First-principles data

r2SCAN run on Mn4V5Ti (P4/mmm, #123) finished: unit-cell edge length a = 2.872 Å, length of lattice vector c = 14.87 Å, density = 7.074 g/cm³, avg. NN distance rNN = 2.490 Å, minimum interatomic distance = 2.452 Å
PBEsol run on (10-10)-oriented AlZnAg2Y4 surface (R-3m, #166), 7.3 Å thick layer finished: DOS near EF (about ±0.2 eV) = 1.047 states/eV per atom
r2SCAN run on ThNI, Br substituting for I in a sheet, 25% Br finished: E_vac − E_VBM = 6.19 eV
PBEsol run on TlGdSe2 (R-3m, #166), Mg substituting for Tl, 1-in-7 replacement finished: calculated largest Eg near the Fermi energy = 0.791 eV, calculated energy gap between occupied and unoccupied states = 0.000 eV
SOGGA run on AgTiF6 (P-1, #2), neutral Ag monovacancy, calculated in a cell of 32 atoms finished: total spin moment ms of the cell = 1 μ_B, maximum local spin moment = 0.270 μ_B
vdW-DF-C09 run on Mn3Si (R-3m, #166) finished: magnetic moment per atom = 1.26 μ_B/atom
r2SCAN run on Rb3CsBr4F4 (Amm2, #38) finished: formation enthalpy = -2.02 eV atom⁻¹
r2SCAN-L run on ordered SnS1.5Te0.5 (P3m1, #156), neutral Te monovacancy, 24-atom cell, μi = μi(pure element) (remark: doubtful: it includes the strain energy of another functional's geometry) finished: defect formation enthalpy ΔHf = 0.39 eV
MACE-MPA-0 (machine-learned potential) run on CuPd5Mg4 (P4/mmm, #123) finished: formation enthalpy = -0.63 eV atom⁻¹
r2SCAN+rVV10 run on CdPb2Te3 (P-3m1, #164) finished: formation enthalpy = -0.45 eV atom⁻¹
HSE06 run on 1T-SiTe2, Na substituting for Si, 1-in-9 replacement finished: DOS near EF (about ±0.4 eV) = 0.336 states/eV per atom
r2SCAN+rVV10 run on In4NAs3 (Amm2, #38), S substituting for As (site 1 of 2), 1-in-12 replacement finished: DOS near EF (about ±0.4 eV) = 0.094 states/eV per atom